DFT results

With optB88-vdW//rev-vdW-DF2, we obtain for Mo(PhEt)2 adsorbed on Mo(110) precovered with 4.6 H per nm² (1.75 nm² cell, PhEt: ethylbenzene) (remark: the same calculation in rev-vdW-DF2 missed its lab check on clean surfaces) a shift in adsorption energy vs. the clean surface (positive if weaker) of 0.10 eV.